Simulation summary

With HSE06 ΔSCF on r2SCAN geometries, we obtain for a Zn atom (with a share of the trapped electrons; neighbours O at 1.88, 2.01 and 2.14 Å; nearest metal Ga at 2.44 Å; 1.4 Å from the defect) at an O vacancy (charge 0; the missing O was bonded to 1 Ga and 3 Zn; nearest metals Zn at 1.4 Å, Ga at 1.6 Å, Zn at 2.0 Å, Zn at 2.0 Å and Ga at 3.1 Å) in amorphous In-Ga-Zn oxide (In:Ga:Zn = 1:3:2) (remark: not checked against measurements; a learned potential made the glass) a Zn 2p binding energy relative to the average for zinc in the defect-free film of -0.12 eV.
With RPBE, we obtain for Co substituting for Ru at the Σ3 (112)[1-10] symmetric tilt grain boundary in RuAl with the CsCl structure (one segregated atom for every 0.87 nm² of boundary) (remark: not checked against measurements) a ΔW$_{sep}$ per solute atom (Rice-Wang), solute at the most stable site of either fracture surface, negative for embrittlement of -0.27 eV.
Calculations on the reaction Si-O + H2O → Si-OH + H-O of one molecule with one Si-O bond in a-Si$_{2}$N$_{2}$O (for one 1.63 Å Si–O bond selected for low transition-state energy, attacked Si coordinated by 3 O and 1 N, leaving O by 2 Si, Si–O–Si angle 122°) with r2SCAN on r2SCAN+rVV10 geometries (remark: not checked against measurements; a learned potential made the glass) yield an energy of the molecular precursor state relative to the gas-phase molecule plus the empty glass of -0.43 eV.
With HSE06 on r2SCAN geometries, we obtain for an In atom (bonded to 4 O; 3.20 Å from the defect) at an O vacancy holding one H (charge +1; as H on metal; the missing O was bonded to 3 In and 1 Ga; nearest metals Ga at 1.9 Å, In at 2.2 Å, In at 2.5 Å, In at 2.8 Å and In at 3.2 Å) in amorphous indium-gallium oxide (1:1 In:Ga) (remark: such values missed their lab check, which had only other elements; a learned potential made the glass) a C_Q (e²qQ/h) of ¹¹⁵In of 286 MHz.